Calculations on an H atom (neighbours Zn at 1.74 Å (which has 4 O), In at 1.94 Å (4 O); nearest O at 2.72 and 2.81 Å) at an O vacancy holding one H (charge 0; as H on metal; the missing O was bonded to 2 In, 1 Ga and 1 Zn; nearest metals Zn at 1.9 Å, Ga at 2.0 Å, In at 2.5 Å, In at 3.0 Å and In at 3.6 Å) in non-crystalline In–Ga–Zn oxide with [In]:[Ga]:[Zn] = 3:2:1 with LAK on r2SCAN geometries (remark: not checked against measurements; a learned potential made the glass; it may ionize in a larger cell; this form is never the stable one in HSE06) yield a one-third of the trace of the ¹H hyperfine tensor of 89 MHz, a ¹H HFCC (smallest-magnitude principal component) of 84.0 MHz, a ¹H HFCC (intermediate-magnitude principal component) of 85.0 MHz and a largest-magnitude principal value of the ¹H hyperfine tensor of 97.0 MHz.
Calculations on an H atom (neighbours Zn at 1.65 Å (which has 2 O), Zn at 1.73 Å (3 O); nearest O at 2.56 and 2.79 Å) at an O vacancy holding one H (charge 0; as H on metal; the missing O was bonded to 1 Ga and 2 Zn; nearest metals Zn at 1.6 Å, Ga at 1.9 Å, Zn at 1.9 Å, Zn at 3.1 Å and Zn at 3.5 Å) in amorphous Ga-Zn oxide (Ga:Zn = 1:5) with r2SCAN meta-GGA (remark: not checked against measurements; a learned potential made the glass; it may ionize in a larger cell; this form is never the stable one in HSE06) yield a one-third of the trace of the ¹H hyperfine tensor of 134 MHz, a ¹H HFCC (smallest-magnitude principal component) of 131 MHz, a ¹H HFCC (intermediate-magnitude principal component) of 134 MHz and a largest-magnitude principal value of the ¹H hyperfine tensor of 138 MHz.
With HSE06 on r2SCAN geometries, we obtain for an H atom (neighbours Ga at 1.68 Å (which has 3 O), Zn at 1.75 Å (3 O); nearest O at 2.78 and 2.83 Å) at an O vacancy holding one H (charge 0; as H on metal; the missing O was bonded to 1 Ga and 2 Zn; nearest metals Ga at 1.9 Å, Zn at 2.0 Å, Zn at 2.3 Å, In at 2.8 Å and Zn at 3.5 Å) in amorphous In-Ga-Zn oxide (In:Ga:Zn = 1:1:4) (remark: not checked against measurements; a learned potential made the glass; it may ionize in a larger cell; this form is never the stable one in HSE06) a one-third of the trace of the ¹H hyperfine tensor of 47.4 MHz, a ¹H HFCC (smallest-magnitude principal component) of 44.1 MHz, a ¹H HFCC (intermediate-magnitude principal component) of 44.6 MHz and a largest-magnitude principal value of the ¹H hyperfine tensor of 53.4 MHz.
Calculations on an H atom (neighbours Zn at 1.69 Å (which has 3 O), Zn at 1.75 Å (4 O); nearest O at 2.57 and 2.82 Å) at an O vacancy with one H 4.7 Å away (charge 0; as H on metal; the missing O was bonded to 1 In and 2 Zn; the metals nearest to the vacant site are In at 1.6 Å, Zn at 2.2 Å, Zn at 2.4 Å, Zn at 3.1 Å and Ga at 3.4 Å) in non-crystalline In–Ga–Zn oxide with [In]:[Ga]:[Zn] = 1:1:2 with HSE06 on r2SCAN geometries (remark: not checked against measurements; a learned potential made the glass; it may ionize in a larger cell; this form is never the stable one in HSE06) yield a one-third of the trace of the ¹H hyperfine tensor of 9.7 MHz, a ¹H HFCC (smallest-magnitude principal component) of 8.8 MHz, a ¹H HFCC (intermediate-magnitude principal component) of 9.3 MHz and a largest-magnitude principal value of the ¹H hyperfine tensor of 10.9 MHz.
Calculations on an H atom (neighbours Ga at 1.57 Å (which has 3 O); nearest O at 2.61 and 2.74 Å) at an O vacancy holding one H (charge 0; as H on metal; the missing O was bonded to 3 In and 1 Ga; nearest metals Ga at 2.1 Å, In at 2.5 Å, In at 2.7 Å, In at 3.2 Å and In at 3.2 Å) in a-InGaO (In:Ga = 1:1) with LAK on r2SCAN geometries (remark: not checked against measurements; a learned potential made the glass; this form is never the stable one in HSE06) yield a one-third of the trace of the ¹H hyperfine tensor of 26.5 MHz, a ¹H HFCC (smallest-magnitude principal component) of 23.0 MHz, a ¹H HFCC (intermediate-magnitude principal component) of 23.1 MHz and a largest-magnitude principal value of the ¹H hyperfine tensor of 33.4 MHz.
With r2SCAN meta-GGA, we obtain for an H atom (neighbours Zn at 1.75 Å (which has 3 O), Zn at 1.77 Å (3 O); nearest O at 2.56 and 2.71 Å) at an O vacancy with one H 2.1 Å away (charge 0; as H on metal; the missing O was bonded to 2 In and 1 Zn; the metals nearest to the vacant site are In at 2.1 Å, In at 2.1 Å, Zn at 2.4 Å, Zn at 3.6 Å and Zn at 3.6 Å) in amorphous InGaZnO₄ with a low mass density of 5.53 g cm⁻³ (remark: not checked against measurements; a learned potential made the glass; the structure isn't a minimum in HSE06; it may ionize in a larger cell; this form is never the stable one in HSE06) a one-third of the trace of the ¹H hyperfine tensor of 70.7 MHz, a ¹H HFCC (smallest-magnitude principal component) of 68.4 MHz, a ¹H HFCC (intermediate-magnitude principal component) of 69.1 MHz and a largest-magnitude principal value of the ¹H hyperfine tensor of 74.7 MHz.
Calculations on an H atom (neighbours Ga at 1.58 Å (which has 3 O); nearest O at 2.69 and 2.90 Å) at an O vacancy holding one H (charge 0; as H on metal; the missing O was bonded to 1 In and 2 Ga; nearest metals Ga at 1.7 Å, In at 2.1 Å, Ga at 2.4 Å, In at 3.0 Å and Ga at 3.6 Å) in a-InGaO (In:Ga = 1:2) with HSE06 on r2SCAN geometries (remark: not checked against measurements; a learned potential made the glass; it may ionize in a larger cell; this form is never the stable one in HSE06) yield a one-third of the trace of the ¹H hyperfine tensor of 62.6 MHz, a ¹H HFCC (smallest-magnitude principal component) of 57.6 MHz, a ¹H HFCC (intermediate-magnitude principal component) of 59.9 MHz and a largest-magnitude principal value of the ¹H hyperfine tensor of 70.3 MHz.
Calculations on an H atom (neighbours Ga at 1.56 Å (which has 2 O), Ga at 1.96 Å (4 O); nearest O at 2.30 and 2.50 Å) at an O vacancy with one H 2.5 Å away (charge 0; as H on metal; the missing O was bonded to 1 Ga and 2 Zn; the metals nearest to the vacant site are Ga at 1.6 Å, Zn at 1.7 Å, Zn at 2.3 Å, Ga at 3.2 Å and Ga at 3.4 Å) in amorphous Ga-Zn oxide (Ga:Zn = 1:1) with LAK on r2SCAN geometries (remark: not checked against measurements; a learned potential made the glass; this form is never the stable one in HSE06) yield a one-third of the trace of the ¹H hyperfine tensor of 143 MHz, a ¹H HFCC (smallest-magnitude principal component) of 141 MHz, a ¹H HFCC (intermediate-magnitude principal component) of 142 MHz and a largest-magnitude principal value of the ¹H hyperfine tensor of 146 MHz.
Calculations on an H atom (neighbours Ga at 1.58 Å (which has 4 O); nearest O at 2.60 and 2.62 Å) at an O vacancy with one H 2.1 Å away (charge 0; as H on metal; the missing O was bonded to 3 Ga; the metals nearest to the vacant site are Ga at 1.7 Å, Ga at 2.2 Å, Ga at 2.4 Å, Ga at 3.2 Å and Ga at 3.4 Å) in a-InGaO (In:Ga = 1:5) with LAK on r2SCAN geometries (remark: not checked against measurements; a learned potential made the glass; this form is never the stable one in HSE06) yield a one-third of the trace of the ¹H hyperfine tensor of 43.5 MHz, a ¹H HFCC (smallest-magnitude principal component) of 40.5 MHz, a ¹H HFCC (intermediate-magnitude principal component) of 41.5 MHz and a largest-magnitude principal value of the ¹H hyperfine tensor of 48.3 MHz.
Calculations on an H that isn't a hydroxyl's at an O vacancy holding one H (charge 0; with one electron trapped on metals) in non-crystalline In–Ga–Zn oxide with [In]:[Ga]:[Zn] = 1:2:1 with HSE06 on r2SCAN geometries (remark: not checked against measurements; a learned potential made the glass; such forms are almost never the stable ones; some sites may ionize in a larger cell; some sites have a separate and much higher structure than the next lower charge's) yield an isotropic ¹H hyperfine coupling, mean over the 3 sites where it's bonded to 1 In and 1 Zn of 40 MHz.
Calculations on an H that isn't a hydroxyl's at an O vacancy holding one H (charge 0; with one electron trapped on metals) in non-crystalline In–Ga–Zn oxide with [In]:[Ga]:[Zn] = 1:3:6 with HSE06 on r2SCAN geometries (remark: not checked against measurements; a learned potential made the glass; such forms are almost never the stable ones; some sites may ionize in a larger cell) yield an isotropic ¹H hyperfine coupling, mean over the 5 sites where it's bonded to 1 In and 1 Zn of 63 MHz and a ¹H Fermi-contact hyperfine coupling, mean of the 7 sites with 2 bonded Zn of 58 MHz.
With HSE06 on r2SCAN geometries, we obtain for an H atom (neighbours Zn at 1.62 Å (which has 3 O), Zn at 1.68 Å (3 O); nearest O at 2.51 and 2.55 Å) at an O vacancy holding one H (charge 0; as H on metal; the missing O was bonded to 1 Ga and 2 Zn; nearest metals Zn at 1.6 Å, Zn at 2.0 Å, Ga at 2.3 Å, In at 3.1 Å and Ga at 3.4 Å) in amorphous In-Ga-Zn oxide (In:Ga:Zn = 5:1:3) (remark: not checked against measurements; a learned potential made the glass; it may ionize in a larger cell; this form is never the stable one in HSE06) a one-third of the trace of the ¹H hyperfine tensor of 9.9 MHz, a ¹H HFCC (smallest-magnitude principal component) of 9.0 MHz, a ¹H HFCC (intermediate-magnitude principal component) of 9.1 MHz and a largest-magnitude principal value of the ¹H hyperfine tensor of 11.5 MHz.